With r2SCAN+rVV10, we obtain for a free-standing (101) slab of tetragonal (P42/nmc) HfO2 with 6 cation layers (indexed on a 3.6 × 3.6 × 5.2 Å cell, 1×2 cell, bare, doped with 2 Al for Hf and 1 O vacancy per 89 Å² cell, dopants in the outermost cation layer) (remark: not checked against measurements) a mean CN_eff(Al) of 4.4, a mean Al–ligand bond length of 1.831 Å, an average Bader charge on the aluminum atoms of 2.49 e, a minimum Al–Al separation of 4.46 Å, a nearest oxygen vacancy–aluminum distance of 1.97 Å and a change in bond vectors far from the dopant atoms (mean) of 0.15 Å.
With B2GP-PLYP-D3(BJ)//ωB97X-D3(BJ), we obtain for gaseous RhCp(cod) (name: (1,5-cyclooctadiene)(cyclopentadienyl)rhodium) (remark: not checked against measurements; the ion is at best metastable) an electron affinity (adiabatic) of -0.37 eV and a VDE (anion) of 0.22 eV.
Calculations on wurtzite ZnO with Ca on 41.7% of the cation sites (stress-free, one quasi-random Zn28Ca20O48 cell) with r2SCAN+rVV10 (remark: not checked against measurements) yield a longitudinal sound velocity v33^D of 5.76 km s⁻¹.
Calculations on the etch reaction HfF4(s) + 4 H2(g) → HfH4(g) + 4 HF(g) of bulk HfF4 [C2/c] with ωB97M-V//r2SCAN+rVV10 (remark: only r2SCAN+rVV10 has a lab check's verdict) yield an overall reaction energy, normalized per atom removed of 11.78 eV.
Calculations on an O atom (bonded to 1 Ga and 3 Zn; 2.79 Å from the defect) at interstitial H (charge -1; as H on metal; nearest metals Ga at 1.6 Å, Ga at 2.4 Å, Zn at 2.4 Å, Ga at 2.8 Å and Zn at 2.9 Å) in amorphous In-Ga-Zn-O (In:Ga:Zn = 1:3:2) with HSE06 on r2SCAN geometries (remark: such values missed their lab check; a learned potential made the glass; usually not the lowest form at this charge; includes a lasting rearrangement of the glass) yield a ¹⁷O C_Q of -3.33 MHz.
Calculations on the reaction O-H* + TiCl4 → O-TiCl3* + HCl at a full inhibitor layer of bis(dimethylamino)dimethylsilane (bound by SiMe2(NMe2)2 + H* → SiC4H12N* + C2H7N; 2.0 per nm²), less one molecule per cell, on amorphous TiO2 with 4.1 OH/nm² (1.46 nm² cell) with optB88-vdW//r2SCAN+rVV10 (remark: not checked against measurements; one patch of a glass that a learned potential made) yield an ETS − E(separated reactants) of -0.58 eV, an activation barrier relative to the adsorbed state of 0.50 eV, a TS energy on the inhibited surface relative to that on the uninhibited surface, each at its best site of 0.41 eV, a reaction energy from the separated reactants to the adsorbed products of -1.10 eV and a reaction energy from the separated reactants to the separated products of -0.59 eV.
Calculations on the gas-phase reaction [HfH4]2 → 2 HfH4 with a collision-limit estimate on ωB97M(2)//PBE0-D3(BJ) (remark: not checked against measurements) yield an upper-bound log10 k(p→∞) at 200 °C, with k in s⁻¹ of -3.2, an upper-bound log10 k(p→∞) at 300 °C, with k in s⁻¹ of 0.1 and an upper-bound log10 k(p→∞) at 400 °C, with k in s⁻¹ of 2.4.
Calculations on the dissociation step H2(a) → 2 H(a) over Rh(111) with an adlayer of 2.0 CH2CHCH2 per nm² (1.01 nm² cell) with rev-vdW-DF2 yield a H···H distance in the TS, breaking bond of 1.09 Å, a magnitude of the TS imaginary frequency with the slab atoms held fixed of 523 cm-1 and a net Bader charge of the adsorbate at the transition state of -0.02 e.
With RPBE//rev-vdW-DF2, we obtain for Me-amd* + N2H4* → HMe-amd* + NH2NH* on the Ni(111) surface (HMe-amd: N,N'-dimethylacetamidine, Me-amd: N,N'-dimethylacetamidinate) a ΔE‡ from the separately adsorbed reactants of 1.03 eV.
With r2SCAN on HSE06 geometries, we obtain for In on Si's site next to Sn on Si's site in diamond cubic Si [Fd-3m] (charge 0, spin 1/2, about C3v symmetry, nucleus: Sn with 3 Si at 2.52 Å and 1 In at 2.80 Å, part of the defect and with the most spin) (remark: the isotropic part lacks core polarization) a Fermi contact term of the ¹¹⁹Sn hyperfine interaction of -87.6 MHz and an anisotropic part (A∥ − a)/2 of the ¹¹⁹Sn hyperfine interaction of -249 MHz.
With ωB97X-D3(BJ), we obtain for gaseous Mn(allyl)⁻ (sextet, anion of: (allyl)manganese) a Hirshfeld charge on Mn of -0.38 e, a Hirshfeld fragment charge q(allyl) of -0.62 e, a Mn Hirshfeld spin population of 4.92 and a Hirshfeld spin population on the allyl ligand of 0.08.
With ωB97X-D3(BJ), we obtain for gaseous MoFCl5 (name: pentachlorofluoromolybdenum) a distance between the molybdenum and fluorine atoms of 1.840 Å, a shortest center-to-ligand Mo-Cl distance of 2.245 Å, a maximum centre-to-ligand Mo–Cl distance of 2.262 Å, a smallest ∠(Cl–Mo–Cl) of 90 degrees, a largest angle subtended at Mo by two Cl atoms of 177 degrees and a smallest angle between Mo–Cl and Mo–F bonds at the same Mo atom of 88 degrees.
With r2SCAN ΔSCF on r2SCAN+rVV10 geometries, we obtain for a surface Al atom (bonded to 2 Ni and Al, and to 2 F and Cl of the adsorbate; 1.5 Å above the adsorbate-free surface's top heavy atom) beside reacted ClF3 (split into Cl (on Al and Ni) and 3 × F (on Al)) on clean NiAl(110) (coverage 1.08 per nm²) (remark: its lab check passed, but had no case like this; other products may be lower) an Al 2p3/2 core-level shift with respect to the substrate line of 1.19 eV, an initial-state term of ΔEB(Al 2p3/2) relative to the substrate line of 0.61 eV and a final-state component of the Al 2p3/2 CLS (referenced to the substrate line) of 0.58 eV.
With transition-state theory with Eckart tunneling on ωB97M-V//ωB97X-D3(BJ), we obtain for the gas-phase abstraction In(CH3)3 + CH3 → In(CH2)(CH3)2 + CH4 a common logarithm of the high-pressure limiting rate coefficient in cm³ molecule⁻¹ s⁻¹ at 100 °C of -19.3, a common logarithm of the high-pressure limiting rate coefficient in cm³ molecule⁻¹ s⁻¹ at 200 °C of -18.2, a common logarithm of the high-pressure limiting rate coefficient in cm³ molecule⁻¹ s⁻¹ at 300 °C of -17.3 and a common logarithm of the high-pressure limiting rate coefficient in cm³ molecule⁻¹ s⁻¹ at 400 °C of -16.6.
Calculations on the etch step *AlF2 + HF(g) → *AlF2-F + H (on 1 N) (HF splitting its H-F bond) on AlN(0001), with three F for every four top Al atoms (1.00 nm² cell) with RPBE//r2SCAN+rVV10 (remark: not checked against measurements; other bonds change too; the polar slab has an unscreened field; the product isn't quite the equation's) yield a ΔE‡_rev of 0.73 eV.
Calculations on Br on C's site in 4H-SiC [P63mc] (on the 2b site with 4 Si neighbours at a mean 1.88 Å) with r2SCAN meta-GGA (remark: this charge state isn't settled) yield a dNN(Br–Si) at q = +3 of 2.32 Å, a distance of the Br atom from the lattice site, charge +3 of 0.01 Å, a dNN(Br–Si) at q = +2 of 2.32 Å, a distance of the Br atom from the lattice site, charge +2 of 0.05 Å, a dNN(Br–Si) at q = 0 of 2.35 Å and a distance of the Br atom from the lattice site, charge 0 of 0.03 Å.